Calculated properties

Ba-Au-In compound Ba2AuIn2 (Amm2)
functional: r²SCAN
resistivity times mean free path along worst axis: 58.3 ×10⁻¹⁶ Ω m²

Ac2Zn6Si3 (actinium zinc silicide) (P-62m)
functional: r²SCAN
resistivity times mean free path along worst axis: 139 ×10⁻¹⁶ Ω m²

Co-Pd-Au compound Co2Pd9Au (P4/mmm)
functional: r²SCAN
resistivity times mean free path along worst axis: 12.9 ×10⁻¹⁶ Ω m²
spin polarisation of current: 28 %

Pd-Ag-Bi compound Pd3AgBi (P2_1/m)
functional: r²SCAN
resistivity times mean free path along worst axis: 17.0 ×10⁻¹⁶ Ω m²

V-W-Al compound V2WAl (P4/mmm)
functional: r²SCAN
resistivity times mean free path along worst axis: 14.6 ×10⁻¹⁶ Ω m²

Hf-Pd-Zn compound HfPdZn11 (C2/m)
functional: r²SCAN
resistivity times mean free path along worst axis: 18.5 ×10⁻¹⁶ Ω m²

Fe-Rh-Pt compound Fe2RhPt6 (C2/m)
functional: r²SCAN
resistivity times mean free path along worst axis: 15.1 ×10⁻¹⁶ Ω m²
spin polarisation of current: 43 %

Y5Sb4 (yttrium antimonide) (P6_3/mcm)
functional: r²SCAN+rVV10
resistivity times mean free path along worst axis: 40.2 ×10⁻¹⁶ Ω m²
spin polarisation of current: 23 %

MnCr2MoO8 (manganese chromium molybdenum oxide) (Cmmm)
functional: r²SCAN+U
resistivity times mean free path along worst axis: 59.9 ×10⁻¹⁶ Ω m²
spin polarisation of current: 100 %

MAX-phase V2GaN
functional: r²SCAN
resistivity times mean free path along worst axis: 27.1 ×10⁻¹⁶ Ω m²

Ta-Pt-Cu compound Ta2Pt9Cu (P4/mmm)
functional: r²SCAN
resistivity times mean free path along worst axis: 24.3 ×10⁻¹⁶ Ω m²

Hf2TlC MAX phase
functional: r²SCAN
resistivity times mean free path along worst axis: 82.2 ×10⁻¹⁶ Ω m²

YIrC (yttrium iridium carbide) (P4_2/mmc)
functional: r²SCAN
resistivity times mean free path along worst axis: 28.9 ×10⁻¹⁶ Ω m²
spin polarisation of current: -7 %

La-Rh-Sn compound LaRhSn5 (P4/mmm)
functional: r²SCAN
resistivity times mean free path along worst axis: 20.1 ×10⁻¹⁶ Ω m²

InSbSe2 (R-3m)
functional: r²SCAN+rVV10
resistivity times mean free path along worst axis: 216 ×10⁻¹⁶ Ω m²

Sc-Ni-Rh-Pd compound ScNiRhPd (Pmmm)
functional: r²SCAN
resistivity times mean free path along worst axis: 10.8 ×10⁻¹⁶ Ω m²
spin polarisation of current: -6 %

Sc-Sn compound Sc2Sn3 (Fdd2)
functional: r²SCAN
resistivity times mean free path along worst axis: 27.3 ×10⁻¹⁶ Ω m²

Zr-Rh compound Zr3Rh5 (Cmcm)
functional: r²SCAN
resistivity times mean free path along worst axis: 28.5 ×10⁻¹⁶ Ω m²

LaAuGa2 (Cmcm)
functional: r²SCAN
resistivity times mean free path along worst axis: 30.7 ×10⁻¹⁶ Ω m²

Y-Cu-In compound Y2CuIn (P4/mmm)
functional: r²SCAN
resistivity times mean free path along worst axis: 17.2 ×10⁻¹⁶ Ω m²

La2TaIr4Ge3 (lanthanum tantalum iridium germanide) (P-4m2)
functional: r²SCAN
resistivity times mean free path along worst axis: 73.3 ×10⁻¹⁶ Ω m²

LaAuSi (lanthanum gold silicide) (P-6m2)
functional: r²SCAN
resistivity times mean free path along worst axis: 23.5 ×10⁻¹⁶ Ω m²

Rh-Ir-Ga compound RhIr2Ga3 (P4/mmm)
functional: r²SCAN
resistivity times mean free path along worst axis: 20.9 ×10⁻¹⁶ Ω m²

Sr5LaSe6 (C2/m)
functional: r²SCAN+rVV10
resistivity times mean free path along worst axis: 47.5 ×10⁻¹⁶ Ω m²